{"compound": "N on O's site in amorphous In-Ga-Zn oxide (In:Ga:Zn = 4:1:1)", "method": "HSE06 (relaxed in HSE06)", "remark": "a learned potential made the glass; not checked against measurements, and a related check on crystals missed; the sites that gave a value needn't be typical", "standard deviation across sites of the reaction energy ΔE for V_O (q = +2) + ½N2 → filled vacancy (q = -1) at E_F = E_CBM [eV]": 0.59}
{"compound": "F_O in amorphous In-Ga oxide (In:Ga = 3:1)", "method": "HSE06 (relaxed in HSE06)", "remark": "a learned potential made the glass; not checked against measurements; the sites that gave a value needn't be typical", "standard deviation across sites of the reaction energy ΔE for V_O (q = 0) + ½F2 → filled vacancy (q = +1) at E_F = E_CBM [eV]": 0.36}
{"compound": "Cl_O in amorphous In-Zn oxide (In:Zn = 1:3)", "method": "HISS", "remark": "a learned potential made the glass; not checked against measurements", "standard deviation across sites of the reaction energy ΔE for V_O (q = 0) + ½Cl2 → filled vacancy (q = +1) at E_F = E_CBM [eV]": 0.72, "standard deviation across sites of the reaction energy ΔE for V_O (q = +2) + ½Cl2 → filled vacancy (q = +1) at E_F = E_CBM [eV]": 0.85}
{"compound": "Cl on O's site in amorphous InGaZnO4 (cooled at 270 K/ps)", "method": "r²SCAN", "remark": "a learned potential made the glass; not checked against measurements; the sites that gave a value needn't be typical", "standard deviation across sites of the reaction energy ΔE for V_O (q = 0) + ½Cl2 → filled vacancy (q = +1) at E_F = E_CBM [eV]": 0.51, "standard deviation across sites of the reaction energy ΔE for V_O (q = +2) + ½Cl2 → filled vacancy (q = +1) at E_F = E_CBM [eV]": 0.93}
{"compound": "F on O's site in amorphous In-Ga-Zn oxide (In:Ga:Zn = 3:1:1)", "method": "HISS", "remark": "a learned potential made the glass; not checked against measurements; the sites that gave a value needn't be typical", "standard deviation across sites of the reaction energy ΔE for V_O (q = 0) + ½F2 → filled vacancy (q = +1) at E_F = E_CBM [eV]": 0.67, "standard deviation across sites of the reaction energy ΔE for V_O (q = +2) + ½F2 → filled vacancy (q = +1) at E_F = E_CBM [eV]": 0.62}
{"compound": "Cl occupying the oxygen site in amorphous 5:1:3 In-Ga-Zn oxide", "method": "HSE06 (relaxed in HSE06)", "remark": "a learned potential made the glass; not checked against measurements; the sites that gave a value needn't be typical", "standard deviation across sites of the reaction energy ΔE for V_O (q = 0) + ½Cl2 → filled vacancy (q = +1) at E_F = E_CBM [eV]": 0.55, "standard deviation across sites of the reaction energy ΔE for V_O (q = +2) + ½Cl2 → filled vacancy (q = +1) at E_F = E_CBM [eV]": 0.86}
{"compound": "N occupying the oxygen site in amorphous 4:2:3 In-Ga-Zn oxide", "method": "HISS", "remark": "a learned potential made the glass; not checked against measurements, and a related check on crystals missed", "standard deviation across sites of the reaction energy ΔE for V_O (q = 0) + ½N2 → filled vacancy (q = -1) at E_F = E_CBM [eV]": 0.76}
{"compound": "N_O in amorphous In-Ga oxide (In:Ga = 1:1)", "method": "HISS", "remark": "a learned potential made the glass; not checked against measurements, and a related check on crystals missed", "standard deviation across sites of the reaction energy ΔE for V_O (q = 0) + ½N2 → filled vacancy (q = -1) at E_F = E_CBM [eV]": 0.63, "standard deviation across sites of the reaction energy ΔE for V_O (q = +2) + ½N2 → filled vacancy (q = -1) at E_F = E_CBM [eV]": 1.09}
{"compound": "N occupying the oxygen site in amorphous 2:1:3 In-Ga-Zn oxide", "method": "DD-PBE0", "remark": "a learned potential made the glass; not checked against measurements, and a related check on crystals missed; the sites that gave a value needn't be typical", "standard deviation across sites of the reaction energy ΔE for V_O (q = 0) + ½N2 → filled vacancy (q = -1) at E_F = E_CBM [eV]": 0.47, "standard deviation across sites of the reaction energy ΔE for V_O (q = +2) + ½N2 → filled vacancy (q = -1) at E_F = E_CBM [eV]": 0.70}
{"compound": "Cl on O's site in amorphous In-Ga-Zn oxide (In:Ga:Zn = 1:2:1)", "method": "HSE06 (relaxed in HSE06)", "remark": "a learned potential made the glass; not checked against measurements; the sites that gave a value needn't be typical", "standard deviation across sites of the reaction energy ΔE for V_O (q = 0) + ½Cl2 → filled vacancy (q = +1) at E_F = E_CBM [eV]": 0.60, "standard deviation across sites of the reaction energy ΔE for V_O (q = +2) + ½Cl2 → filled vacancy (q = +1) at E_F = E_CBM [eV]": 0.55}
{"compound": "N_O in amorphous In-Zn oxide (In:Zn = 1:2)", "method": "DD-PBE0", "remark": "a learned potential made the glass; not checked against measurements, and a related check on crystals missed", "standard deviation across sites of the reaction energy ΔE for V_O (q = 0) + ½N2 → filled vacancy (q = -1) at E_F = E_CBM [eV]": 0.36, "standard deviation across sites of the reaction energy ΔE for V_O (q = +2) + ½N2 → filled vacancy (q = -1) at E_F = E_CBM [eV]": 1.05}
{"compound": "N_O in amorphous In-Ga oxide (In:Ga = 1:2)", "method": "HISS", "remark": "a learned potential made the glass; not checked against measurements, and a related check on crystals missed", "standard deviation across sites of the reaction energy ΔE for V_O (q = 0) + ½N2 → filled vacancy (q = -1) at E_F = E_CBM [eV]": 0.79, "standard deviation across sites of the reaction energy ΔE for V_O (q = +2) + ½N2 → filled vacancy (q = -1) at E_F = E_CBM [eV]": 1.00}
{"compound": "N occupying the oxygen site in amorphous 2:3:1 In-Ga-Zn oxide", "method": "HSE", "remark": "a learned potential made the glass; not checked against measurements, and a related check on crystals missed; the sites that gave a value needn't be typical", "standard deviation across sites of the reaction energy ΔE for V_O (q = 0) + ½N2 → filled vacancy (q = -1) at E_F = E_CBM [eV]": 0.58, "standard deviation across sites of the reaction energy ΔE for V_O (q = +2) + ½N2 → filled vacancy (q = -1) at E_F = E_CBM [eV]": 0.89}
{"compound": "N_O in amorphous In-Ga oxide (In:Ga = 2:1)", "method": "HSE", "remark": "a learned potential made the glass; not checked against measurements, and a related check on crystals missed; the sites that gave a value needn't be typical", "standard deviation across sites of the reaction energy ΔE for V_O (q = 0) + ½N2 → filled vacancy (q = -1) at E_F = E_CBM [eV]": 0.65, "standard deviation across sites of the reaction energy ΔE for V_O (q = +2) + ½N2 → filled vacancy (q = -1) at E_F = E_CBM [eV]": 0.69}
{"compound": "Cl occupying the oxygen site in amorphous 1:1:2 In-Ga-Zn oxide", "method": "HSE", "remark": "a learned potential made the glass; not checked against measurements; the sites that gave a value needn't be typical", "standard deviation across sites of the reaction energy ΔE for V_O (q = 0) + ½Cl2 → filled vacancy (q = +1) at E_F = E_CBM [eV]": 0.24}
{"compound": "Cl on O's site in amorphous Ga-Zn oxide (Ga:Zn = 1:5)", "method": "DD-PBE0", "remark": "a learned potential made the glass; not checked against measurements", "standard deviation across sites of the reaction energy ΔE for V_O (q = 0) + ½Cl2 → filled vacancy (q = +1) at E_F = E_CBM [eV]": 0.60, "standard deviation across sites of the reaction energy ΔE for V_O (q = +2) + ½Cl2 → filled vacancy (q = +1) at E_F = E_CBM [eV]": 0.61}